Calculated properties

A Br atom (bonded to 2 Zn of the surface; accepting an H bond from O) of reacted HBr (split into Br (on Zn) and H (on O)) on hydroxylated wurtzite ZnO(0001) (5.6 bridging OH/nm²) (adsorbed at an areal density of 0.92/nm²) was studied in r²SCAN+rVV10 (remark: the slab has an unscreened polarization field; other products may be lower), where its shortest adsorbate–surface Br–Zn distance equals 2.63 angstrom, its largest Br(adsorbate)–Zn(surface) bond distance equals 2.71 angstrom, its acceptor···H separation in the H bond accepted from O–H equals 2.47 angstrom and its z coordinate relative to the highest non-hydrogen atom of the slab without adsorbate equals 0.8 angstrom.